Simulation summary

[GAM] InSiTe3 (space group P-31m): directionally averaged hole effective mass (harmonic mean) = 0.423 m_0
[r2SCAN+rVV10] Cs2Cu2Cd2SeS3 (space group No. 8): directionally averaged hole effective mass (harmonic mean) = 1.387 m_0
[DFT (PBEsol)] ordered Sc0.2In0.8N (space group No. 87): directionally averaged hole effective mass (harmonic mean) = 0.536 m_0, G_VRH = 103.8 GPa, VRH-averaged elastic modulus E = 262.1 GPa, elastic stiffness coefficient c11 = 310.1 GPa, elastic stiffness coefficient c12 = 120.5 GPa
[DFT (PBEsol)] Ta2O5 (space group No. 55): directionally averaged hole effective mass (harmonic mean) = 4.911 m_0
[DFT (PBEsol)] Li3PO4 (space group No. 121) (remark: doubtful): directionally averaged hole effective mass (harmonic mean) = 6.813 m_0
[HSE12s] CrSeI (space group No. 11), 2D sheet, layer count 2: directionally averaged hole effective mass (harmonic mean) = 0.580 m_0, max. atomic spin moment m_s = 3.266 Bohr magnetons
[DFT (PBEsol)] AgZn2GaS4 (space group No. 121): directionally averaged hole effective mass (harmonic mean) = 0.448 m_0, G_VRH = 28.40 GPa, VRH-averaged elastic modulus E = 75.79 GPa, elastic stiffness coefficient c11 = 100.5 GPa, elastic stiffness coefficient c12 = 65.09 GPa
[DFT-LDA] ordered Sr0.25Ca0.75Se (space group No. 74): directionally averaged hole effective mass (harmonic mean) = 0.378 m_0
[r2SCAN+D3(BJ)] BaCaAuO2Cl (space group No. 10): directionally averaged hole effective mass (harmonic mean) = 2.831 m_0, highest Γ-point phonon frequency of the simulation cell = 608.7 cm⁻¹, energy relative to the composition-weighted average of Ba2AuO2Cl and Ca2AuO2Cl in their R-3m forms = 36.59 meV/atom
[DFT (PBEsol)] SrPb2B3P3O15 (space group C2) (remark: doubtful): directionally averaged hole effective mass (harmonic mean) = 1.843 m_0
[r2SCAN+rVV10] PbAl2TiO6 (space group No. 15): directionally averaged hole effective mass (harmonic mean) = 1.418 m_0
[SCAN] MgAl2Se2S2 (space group No. 5): directionally averaged hole effective mass (harmonic mean) = 1.329 m_0
[DFT (PBEsol)] Mg6Zn2Se5STe2 (space group No. 42) (remark: doubtful): directionally averaged hole effective mass (harmonic mean) = 0.676 m_0
[r2SCAN meta-GGA] Al4Te3S3 (space group Cm) (remark: doubtful): directionally averaged hole effective mass (harmonic mean) = 1.390 m_0
[r2SCAN+D3(BJ)-ATM] SrTcO3 (space group No. 12) (remark: doubtful): directionally averaged hole effective mass (harmonic mean) = 2.279 m_0
[r2SCAN meta-GGA] SrSn2Te3 (space group No. 164): directionally averaged hole effective mass (harmonic mean) = 0.174 m_0